Calculated properties

Calculations on an O atom (bonded to 1 In, 1 Ga and 2 Zn; 2.70 Å from the defect) at an O vacancy holding one H (charge -1; as H on metal; the missing O was bonded to 2 In, 1 Ga and 1 Zn; nearest metals Zn at 1.6 Å, In at 2.0 Å, In at 2.7 Å, Ga at 3.3 Å and Zn at 3.4 Å) in low-density amorphous InGaZnO₄ (5.53 g/cm³) with r2SCAN meta-GGA (remark: such values missed their lab check; a learned potential made the glass; metals trap two of the electrons, and in HSE06 such forms are almost never as stable as charge +1; includes a lasting rearrangement of the glass) yield a quadrupole coupling C_Q of ¹⁷O of -3.83 MHz and a field-gradient asymmetry η of 0.08.

With one-shot HSE06 on r2SCAN+rVV10 orbitals and geometries, we obtain for a (111)-cut slab of cubic ZrO₂ (P-43m) with 5 cationic layers and vacuum on both sides (at -1.5% biaxial strain, bare, held to its symmetry) (remark: this method missed its lab check; keeps its phase only while its symmetry is held; the k-mesh can miss a band edge) an ionisation energy (from the bulk band edge, polarization's positive face) of 8.41 eV and an ionisation energy (from the bulk band edge, polarization's negative face) of 8.49 eV.

Calculations on the gas-phase reaction SbH2(SMe) → SbH + MeSH with r2SCAN-D4//PBE0-D3(BJ) (remark: not checked against measurements; the products need a change of spin) yield an activation enthalpy at 298 K (one step) of 143.3 kJ/mol.

Calculations on a Ga atom (neighbours O at 1.83, 1.83, 1.88 and 1.90 Å; nearest metal Ga at 2.99 Å; 2.45 Å from the defect) at interstitial H (charge 0; as unbonded H; nearest metals Ga at 2.4 Å, Ga at 2.4 Å, Ga at 2.5 Å, Ga at 2.7 Å and Ga at 3.0 Å) in Ga₂O₃ in the amorphous phase with r2SCAN meta-GGA (remark: a learned potential made the glass; this method's Ga and In couplings were 30 to 70% too small in two measured radicals; the isotropic part lacks core polarization; this form is never the stable one in HSE06) yield an isotropic ⁶⁹Ga hyperfine coupling of -50.2 MHz, a principal ⁶⁹Ga hyperfine value (smallest in size) of -49.3 MHz, a principal ⁶⁹Ga hyperfine value (middle in size) of -50.5 MHz and a principal ⁶⁹Ga hyperfine value (largest in size) of -50.7 MHz.

With DD-PBE0 on HSE06 geometries, we obtain for the complex formed by substitutional arsenic on the nitrogen site and a nitrogen vacancy (As_{N}–V_{N}) in wurtzite gallium mononitride in P6₃mc (charge 0, spin 1/2, about Cs symmetry, nucleus: Ga with 2 N at 1.96 to 1.97 Å, 1 As at 2.31 Å and 1 Ga at 2.61 Å, 3.15 Å from the atom with the most spin) (remark: the isotropic part lacks core polarization) an isotropic ⁶⁹Ga hyperfine coupling a of 1045 MHz and an axial ⁶⁹Ga hyperfine coupling b (A∥ = a + 2b) of 32.9 MHz.

Calculations on SiBr₃N(CH₃)₂* → N(CH₃)₂* + SiBr₃* on Si-terminated TaSi₂(10-12) with RPBE//rev-vdW-DF2 yield an energy of the transition state relative to the gas-phase reactant of 1.71 eV.

With rev-vdW-DF2 on r2SCAN+rVV10 geometries, we obtain for single Ni atom on suspended single-layer 1T-PtSe₂ with one V_Se in the top face (remark: not checked against measurements) a barrier to pass through the sheet from where it lands (from above) of 1.28 eV.

With HSE06 + Boltzmann transport with a constant relaxation time, we obtain for YNiP in P63/mmc (r2SCAN structure) (remark: the same calculation in r2SCAN missed its lab check on Hall coefficients for a constant mean free path) an ordinary weak-field Hall coefficient at 295 K (negative if electron-like) (field along a) of -0.865 ×10⁻¹⁰ m³/C, an ordinary weak-field Hall coefficient at 295 K (negative if electron-like) (field along c) of 10.3 ×10⁻¹⁰ m³/C and an ordinary weak-field Hall coefficient at 295 K (negative if electron-like) (averaged over directions) of 2.87 ×10⁻¹⁰ m³/C.